{"compound": "asymmetric 54.0° grain boundary (-2 -11 8)/(-4 -1 2) (Σ63) in CsCl-type RuAl", "method": "DFT-PBEsol", "remark": "not checked against measurements; a lower structure may exist", "grain boundary energy [J/m²]": 1.63}
{"compound": "asymmetric 52.2° grain boundary (3 -4 0)/(2 -11 10) (Σ75) in fcc Rh", "method": "RPBE", "remark": "not checked against measurements", "grain boundary energy [J/m²]": 1.38}
{"compound": "symmetric [001] tilt boundary Σ5(210) in fcc Au", "method": "DFT-r2SCAN", "remark": "this method missed its lab check", "grain boundary energy [J/m²]": 0.393, "excess volume per area [Å]": 0.35}
{"compound": "asymmetric 52.2° grain boundary (3 -4 0)/(2 -11 10) (Σ75) in CsCl-type NiAl", "method": "DFT-PBEsol", "remark": "not checked against measurements; may depend on the cell's size", "grain boundary energy [J/m²]": 1.22}
{"compound": "(012) TB in NiSi (MnP structure)", "method": "DFT-r2SCAN", "remark": "not checked against measurements", "grain boundary energy [J/m²]": 0.956, "excess volume per area [Å]": 0.16}
{"compound": "the Σ3 (77-2)/(1 1 10)[1-10] asymmetric tilt grain boundary in bcc Nb", "method": "DFT-PBEsol", "remark": "the same calculation in r2SCAN missed its lab check", "grain boundary energy [J/m²]": 0.972}
{"compound": "asymmetric 45° (-3 0 -1)/(5 -3 4) interface in a bicrystal of C11b WSi2", "method": "DFT-r2SCAN", "remark": "not checked against measurements", "grain boundary energy [J/m²]": 2.02}
{"compound": "(10-14) TB in WC-type TaN", "method": "DFT-r2SCAN", "remark": "not checked against measurements; a lower structure may exist", "grain boundary energy [J/m²]": 2.403, "excess volume per area [Å]": 0.26}
{"compound": "the Σ51 (551)[1-10] symmetric tilt grain boundary in CsCl-type RhAl", "method": "DFT-r2SCAN", "remark": "not checked against measurements", "grain boundary energy [J/m²]": 1.497, "excess volume per area [Å]": 0.38}
{"compound": "the Σ9 (552)/(-1-12)[1-10] asymmetric tilt grain boundary in fcc Ir", "method": "RPBE", "remark": "the same calculation in r2SCAN missed its lab check", "grain boundary energy [J/m²]": 1.321}
{"compound": "Σ65 (740)[001] symmetric tilt grain boundary in fcc Al", "method": "RPBE", "remark": "the same calculation in r2SCAN missed its lab check", "grain boundary energy [J/m²]": 0.501}
{"compound": "bcc W Σ11[1-10](332) symmetric tilt GB", "method": "DFT-PBEsol", "remark": "the same calculation in r2SCAN missed its lab check", "grain boundary energy [J/m²]": 2.447}
{"compound": "the Σ33 (118)[1-10] symmetric tilt grain boundary in bcc Ta", "method": "DFT-r2SCAN", "remark": "this method missed its lab check", "grain boundary energy [J/m²]": 1.241, "excess volume per area [Å]": 0.07}
{"compound": "Σ7 (111) twist grain boundary in diamond-cubic C", "method": "DFT-r2SCAN", "remark": "not checked against measurements", "grain boundary energy [J/m²]": 3.320, "excess volume per area [Å]": 0.14}
{"compound": "Σ13 (31-40) twin boundary in WC-type MoP", "method": "DFT-PBEsol", "remark": "not checked against measurements", "grain boundary energy [J/m²]": 1.214}
{"compound": "the Σ11 (441)/(-2-25)[1-10] asymmetric tilt grain boundary in rock-salt MgO", "method": "DFT-HSE06", "remark": "not checked against measurements", "grain boundary energy [J/m²]": 2.591}
{"compound": "asymmetric 41.0° grain boundary (1 -11 7)/(3 -3 1) (Σ57) in fcc Cu", "method": "RPBE", "remark": "not checked against measurements; a lower structure may exist", "grain boundary energy [J/m²]": 0.8}
{"compound": "Σ9 (221)[1-10] symmetric tilt grain boundary in bcc Mo", "method": "DFT-PBEsol", "remark": "the same calculation in r2SCAN missed its lab check", "grain boundary energy [J/m²]": 2.194}
{"compound": "symmetric [1-210] tilt GB on the (10-13) plane in hcp Ru", "method": "RPBE", "remark": "the same calculation in r2SCAN missed its lab check", "grain boundary energy [J/m²]": 0.698}
{"compound": "Σ9 (111)/(-1-15)[1-10] asymmetric tilt grain boundary in L12 Al3Sc", "method": "RPBE", "remark": "not checked against measurements", "grain boundary energy [J/m²]": 0.715}
{"compound": "Σ3 (771)/(113) asymmetric tilt boundary with a [1-10] tilt axis in diamond-structured Si", "method": "DFT-PBEsol", "remark": "not checked against measurements", "grain boundary energy [J/m²]": 0.311}
{"compound": "(201)[010] symmetric tilt grain boundary in MoSi2 with the C11b structure", "method": "RPBE", "remark": "not checked against measurements", "grain boundary energy [J/m²]": 1.877}
{"compound": "ZrN (B1) Σ3(55-1)/(117)[1-10] ATGB", "method": "RPBE", "remark": "not checked against measurements; a lower structure may exist", "grain boundary energy [J/m²]": 1.340}
{"compound": "HfN (B1) Σ3(11-1)/(-1-15)[1-10] ATGB", "method": "RPBE", "remark": "not checked against measurements", "grain boundary energy [J/m²]": 1.367}
{"compound": "twin boundary on the (10-15) plane of WC-structure WC", "method": "DFT-PBEsol", "remark": "not checked against measurements; a lower structure may exist", "grain boundary energy [J/m²]": 3.440}
{"compound": "Σ37 (610)[001] symmetric tilt grain boundary in diamond-cubic Ge", "method": "DFT-HSE06", "remark": "not checked against measurements; may depend on the cell's size", "grain boundary energy [J/m²]": 0.610}
{"compound": "(321) twin grain boundary of β-Sn", "method": "RPBE", "remark": "the same calculation in r2SCAN missed its lab check; the boundary is a wide layer; sensitive to the k-points", "grain boundary energy [J/m²]": 0.162}
{"compound": "symmetric [1-210] tilt GB on the (10-15) plane in hcp Os", "method": "RPBE", "remark": "the same calculation in r2SCAN missed its lab check", "grain boundary energy [J/m²]": 2.086}
{"compound": "TiN (B1) Σ3(55-1)/(117)[1-10] ATGB", "method": "RPBE", "remark": "not checked against measurements; a lower structure may exist", "grain boundary energy [J/m²]": 1.667}
{"compound": "asymmetric 35.4° grain boundary (1 -4 1)/(-11 -4 5) (Σ27) in L12 Al3Li", "method": "DFT-PBEsol", "remark": "not checked against measurements", "grain boundary energy [J/m²]": 0.65}
{"compound": "(10-14)[1-210] symmetric tilt grain boundary in AlB2-type TiB2", "method": "DFT-r2SCAN", "remark": "not checked against measurements", "grain boundary energy [J/m²]": 3.01, "excess volume per area [Å]": 0.30}
{"compound": "(21-34) TB in hcp-Re", "method": "DFT-r2SCAN", "remark": "this method missed its lab check", "grain boundary energy [J/m²]": 1.621, "excess volume per area [Å]": 0.16}